Formula  Case  Method  Remark  Result
pristine (100) surface of TiN  RuO4 adsorbed on a full inhibitor layer of butanoic acid (bound by nPrCOOH → C4H7O2* + ½ H2; 5.6 per nm²), 1.78 nm² of surface per supercell  transition-state theory on r2SCAN+rVV10  not checked against measurements; each molecule is taken to wait as the bound ion; the adsorbed precursor is ionized, so this holds only at about one per cell; with estimated vibrations  Arrhenius activation energy E_a,des for desorption of the intact molecule, T = 250 °C 1.16 eV; log10 of the prefactor of molecular desorption in s⁻¹ at 250 °C 15.4; log10 of the first-order rate constant for molecular desorption in s⁻¹ at 150 °C 1.5; log10 of the first-order rate constant for molecular desorption in s⁻¹ at 250 °C 4.2; log10 of the first-order rate constant for molecular desorption in s⁻¹ at 350 °C 6.0
clean (10-10) surface of ruthenium  HfCl4 adsorbed on a full inhibitor layer of (dimethylamino)trimethylsilane (bound by SiMe3(NMe2) → SiC5H14N* + ½ H2; 2.2 per nm²), 0.92 nm² of surface per supercell  transition-state theory on rev-vdW-DF2//r2SCAN+rVV10  not checked against measurements; it binds more strongly between the inhibitors; its electronic state is in doubt; r2SCAN+rVV10's magnetism here may be an artefact; with estimated vibrations  Arrhenius activation energy E_a,des for desorption of the intact molecule, T = 250 °C 0.65 eV; log10 of the first-order rate constant for molecular desorption in s⁻¹ at 150 °C 10.1; log10 of the first-order rate constant for molecular desorption in s⁻¹ at 250 °C 11.6; log10 of the first-order rate constant for molecular desorption in s⁻¹ at 350 °C 12.6
aminated monoclinic HfO2(001), with 3.8 bridging NH2 and 3.8 bridging OH per nm²  MoO2Cl2 adsorbed on a full inhibitor layer of aniline (bound by aniline + NH2* → C6H6N* + NH3; 3.8 per nm²), less one molecule per cell,, 1.06 nm² cell  transition-state theory on HSE06-D3(BJ)//r2SCAN+rVV10  not checked against measurements; the slab has a lower form; with estimated vibrations  Arrhenius activation energy E_a,des for desorption of the intact molecule, T = 400 °C 1.65 eV; log10 of the first-order rate constant for molecular desorption in s⁻¹ at 250 °C 2.7; log10 of the first-order rate constant for molecular desorption in s⁻¹ at 400 °C 6.3; log10 of the first-order rate constant for molecular desorption in s⁻¹ at 550 °C 8.5
methylated a-SiO2 slab modeling SiOCH, bearing 2.8 Si-CH3 groups and 1.4 OH groups per nm²  dicarbonyl(cyclopentadienyl)cobalt adsorbed on a full inhibitor layer of acetic acid (bound by AcOH + OH* → C2H3O2* + H2O; 0.7 per nm²), 1.45 nm² of surface per supercell  transition-state theory on rev-vdW-DF2//r2SCAN+rVV10  not checked against measurements; one patch of a glass that a learned potential made; the slab may have a lower form; with estimated vibrations  Arrhenius activation energy E_a,des for desorption of the intact molecule, T = 250 °C 0.47 eV; log10 of the first-order rate constant for molecular desorption in s⁻¹ at 150 °C 11.5; log10 of the first-order rate constant for molecular desorption in s⁻¹ at 250 °C 12.6
bare W(110)  H2O adsorbed on a full inhibitor layer of aniline (bound by aniline → C6H6N* + ½ H2; 2.7 per nm²), 1.48 nm² cell  transition-state theory on optB88-vdW//r2SCAN+rVV10  r2SCAN+rVV10 missed its lab check on layers' densities and losses  Arrhenius activation energy E_a,des for desorption of the intact molecule, T = 250 °C 0.27 eV; log10 of the first-order rate constant for molecular desorption in s⁻¹ at 150 °C 12.0; log10 of the first-order rate constant for molecular desorption in s⁻¹ at 250 °C 12.7; log10 of the first-order rate constant for molecular desorption in s⁻¹ at 350 °C 13.1